compound; system; functional; remark; increase in resistance-area product over the clean boundary [fΩ m²]; resistance–area product (RA) [fΩ m²]; mean electron reflectivity [%]; Landauer conductance per unit cross-sectional area [×10¹⁵ S/m²]
Cu in fcc Rh (at the Σ3 (112)[1-10] STGB); substituting for Rh, 2.83 solute atoms per nm²; LAK + Landauer transport; "the same calculation in r2SCAN missed its lab check on pure metals' clean boundaries; may not be converged"; 0.081; 0.428; 49.9; 1.166